Calculated properties

## single Cu adatom at an Mg-substituted A-type step of Cu(111), with every second edge atom replaced by Mg
r2SCAN+rVV10 results
remark: this method missed its lab check on barriers; the adatom is metastable, as it's lower once it enters or rearranges the surface; the added element's arrangement is assumed
energy barrier for adatom hops across the upper terrace: 0.073 eV
barrier to adatom hopping along the ascending step edge, on the lower terrace side: 0.413 eV
activation energy for hopping down over the step edge, starting at the upper edge: 0.702 eV
Ehrlich–Schwoebel barrier for hopping (step-descent saddle energy minus terrace saddle energy): 0.454 eV
step-descent barrier by exchange, from the upper step edge: 0.300 eV
step-edge (Ehrlich–Schwoebel) barrier for interlayer exchange, descent saddle minus terrace saddle: 0.052 eV

## stepped Mo(110) surface with a single Ag adatom at a close-packed step
r2SCAN+rVV10 results
remark: this method missed its lab check on barriers; the slab's magnetism may be an artefact
energy barrier for adatom hops across the upper terrace: 0.175 eV
barrier to adatom hopping along the ascending step edge, on the lower terrace side: 0.219 eV
activation energy for hopping down over the step edge, starting at the upper edge: 0.451 eV
Ehrlich–Schwoebel barrier for hopping (step-descent saddle energy minus terrace saddle energy): 0.361 eV

## a single Rh adatom at an A step (with a square microfacet), with Mg in every second site of its edge, of Rh(111)
GGA-PBEsol results
remark: the same calculation in r2SCAN+rVV10 missed its lab check on barriers; the adatom is metastable, as it's lower once it enters or rearranges the surface; the added element's arrangement is assumed
energy barrier for adatom hops across the upper terrace: 0.188 eV
barrier to adatom hopping along the ascending step edge, on the lower terrace side: 0.884 eV
activation energy for hopping down over the step edge, starting at the upper edge: 1.344 eV
Ehrlich–Schwoebel barrier for hopping (step-descent saddle energy minus terrace saddle energy): 1.000 eV
step-descent barrier by exchange, from the upper step edge: 0.230 eV
step-edge (Ehrlich–Schwoebel) barrier for interlayer exchange, descent saddle minus terrace saddle: -0.115 eV

## single Ir adatom at an Mn-substituted A-type step of Ir(111), with every second edge atom replaced by Mn
RPBE results
remark: the same calculation in r2SCAN+rVV10 missed its lab check on barriers; the adatom is metastable, as it's lower once it enters or rearranges the surface; the added element's arrangement is assumed
energy barrier for adatom hops across the upper terrace: 0.421 eV
barrier to adatom hopping along the ascending step edge, on the lower terrace side: 1.291 eV
activation energy for hopping down over the step edge, starting at the upper edge: 0.822 eV
Ehrlich–Schwoebel barrier for hopping (step-descent saddle energy minus terrace saddle energy): 0.070 eV
step-descent barrier by exchange, from the upper step edge: 0.173 eV
step-edge (Ehrlich–Schwoebel) barrier for interlayer exchange, descent saddle minus terrace saddle: -0.579 eV

## stepped Al(100) surface with a single Cu adatom at a close-packed step
r2SCAN+rVV10 results
remark: this method missed its lab check on barriers
energy barrier for adatom hops across the upper terrace: 1.046 eV
barrier to adatom hopping along the ascending step edge, on the lower terrace side: 0.661 eV
activation energy for hopping down over the step edge, starting at the upper edge: 1.211 eV
Ehrlich–Schwoebel barrier for hopping (step-descent saddle energy minus terrace saddle energy): 0.140 eV
step-descent barrier by exchange, from the upper step edge: 0.637 eV
step-edge (Ehrlich–Schwoebel) barrier for interlayer exchange, descent saddle minus terrace saddle: -0.435 eV

## isolated Mo adatom at the A-type step (square microfacet) of Ru(0001)
r2SCAN+rVV10 results
remark: this method missed its lab check on barriers; the slab's magnetism may be an artefact
energy barrier for adatom hops across the upper terrace: 0.589 eV
activation energy for hopping down over the step edge, starting at the upper edge: 1.031 eV
Ehrlich–Schwoebel barrier for hopping (step-descent saddle energy minus terrace saddle energy): 0.773 eV
step-descent barrier by exchange, from the upper step edge: 0.353 eV
step-edge (Ehrlich–Schwoebel) barrier for interlayer exchange, descent saddle minus terrace saddle: 0.095 eV

## Mo/Pt(111) (single adatom, B step, triangular microfacet)
GGA-PBEsol results
remark: the same calculation in r2SCAN+rVV10 missed its lab check on barriers; the adatom is metastable, as it's lower once it enters or rearranges the surface
energy barrier for adatom hops across the upper terrace: 0.354 eV
barrier to adatom hopping along the ascending step edge, on the lower terrace side: 0.702 eV
activation energy for hopping down over the step edge, starting at the upper edge: 0.979 eV
Ehrlich–Schwoebel barrier for hopping (step-descent saddle energy minus terrace saddle energy): 0.657 eV
step-descent barrier by exchange, from the upper step edge: 0.240 eV
step-edge (Ehrlich–Schwoebel) barrier for interlayer exchange, descent saddle minus terrace saddle: -0.082 eV

## Al/Co(0001) (single adatom, B step, triangular microfacet)
RPBE results
remark: the same calculation in r2SCAN+rVV10 missed its lab check on barriers
energy barrier for adatom hops across the upper terrace: 0.049 eV
barrier to adatom hopping along the ascending step edge, on the lower terrace side: 0.195 eV
activation energy for hopping down over the step edge, starting at the upper edge: 0.580 eV
Ehrlich–Schwoebel barrier for hopping (step-descent saddle energy minus terrace saddle energy): 0.530 eV
step-descent barrier by exchange, from the upper step edge: 0.382 eV
step-edge (Ehrlich–Schwoebel) barrier for interlayer exchange, descent saddle minus terrace saddle: 0.332 eV